First-principles data

diindium pentatelluride (C2/m), freestanding sheet, 4 layers by r2SCAN+D3(BJ) → energy of cleavage 0.33 J/m²
HfSnSSe3 (Pm), sheet, 3 layers by r2SCAN+D3(BJ) → energy of cleavage 0.32 J/m²
PdNb₂Te₆ (C2/m), freestanding sheet, 2 layers by r2SCAN+D3(BJ) → energy of cleavage 0.46 J/m²
PdTaF₆ (C2/m), freestanding sheet, 1 layer by r2SCAN+D3(BJ) → energy of cleavage 0.29 J/m²